Simulation summary

According to Tsu-Esaki tunnelling with the PBEsol/HSE06 barrier and PBEsol band mass, TiN on 2.1 nm HfO2 and 0.5 nm SiO2, oxygen plane with 1 N, contact plane with 4 Hf, second plane with 2 vacant has a log₁₀ of the gate current density J$_{g}$ of -1.87 A/cm².